Ti2Sn2TeS3Se4, nanosheet | MACE-MPA-0 (machine-learned potential) | formation enthalpy -0.7 eV/atom